First-principles data

## Sc3MnAl3Si2 [P-62m]
LDA results
remark: not the ground state; doubtful: it includes the strain energy of another functional's geometry
formation enthalpy: -0.64 eV atom⁻¹

## Pb2HgS3 [C2/m]
SCAN+rVV10 results
remark: doubtful: it includes the strain energy of another functional's geometry
formation enthalpy: -0.44 eV atom⁻¹

## In3GaSe4 [Pm-3m]
r2SCAN results
formation enthalpy: -0.50 eV atom⁻¹

## HfVGe [P4/nmm]
rev-vdW-DF2 results
remark: doubtful: it includes the strain energy of another functional's geometry
formation enthalpy: -0.60 eV atom⁻¹